Sb on an interfacial Si site (coincidence interface, Si-terminated NiSi<sub>2</sub>(111) / Ta-terminated WC-type TaN(0001)) (solute on an Si site 2.6 Å from the interface, one per 0.88 nm², 7:12 cell match, 10.9° rotation, TaN strain -1% and -1%) was studied in r²SCAN (remark: not checked against measurements; an idealized interface, with no sites tried inside the TaN), where its energy of the segregated solute minus that of the solute on a substitutional site in bulk NiSi<sub>2</sub> equals -0.60 eV.

Within RPBE, Co replacing Ni at the Σ11 (113)[1-10] STGB in fluorite-structure NiSi<sub>2</sub> (areal solute density 1/0.72 nm⁻²) (remark: not checked against measurements) is found to have a solute segregation energy to the energetically preferred site from a substitutional site in bulk NiSi<sub>2</sub> (negative if bound) of 0.15 eV.

Within RPBE, Si substituting for Ni at the coincidence interface of Si-terminated NiSi2(111) with N-terminated TiN(111) (one antisite atom per 0.88 nm², matched at 7:12 surface cells, rotated by 10.9°, TiN strained by -2.8% and -2.8%) (remark: not checked against measurements; an idealized interface, with no sites tried inside the TiN) is found to have a solute segregation energy to the energetically preferred site from a substitutional site in bulk NiSi<sub>2</sub> (negative if bound) of -1.31 eV.

the Sb atom occupying an interfacial Si site in the NiSi<sub>2</sub>(111)/3C-SiC(111) coincidence structure (both slabs Si-terminated) (one solute per 1.13 nm² of interface, lattice-matched at 9:13 surface cells with a 13.9° twist, mismatch strain of 2.9% and 2.9% taken up by SiC) was studied in RPBE (remark: not checked against measurements; an idealized interface, with no sites tried inside the SiC), where its solute segregation energy to the energetically preferred site from a substitutional site in bulk NiSi<sub>2</sub> (negative if bound) equals -0.75 eV.